DFT results

With PBEsol, we obtain for the O(i) defect in Ti9VB2Sb6 in P312 a binding energy of one added O atom of 1.72 eV, a volume that one added O atom takes up of 12.0 Å³ and a change of the cell's net moment with one O atom added of 0.00 μB.
Calculations on magnesium mercury oxide (MgHgO2) in R-3m with r2SCAN yield a bulk modulus of 107 GPa.
Calculations on L12 Pd3Au with r2SCAN (remark: the magnetic order is undecided) yield a magnetic moment of 0.19 μB/atom.
With r2SCAN+rVV10, we obtain for La6NiW2O13Cl5 in P-1 a density of 6.63 g/cm³, an energy above competing phases of 71 meV/atom and a cohesive energy of 6.46 eV/atom.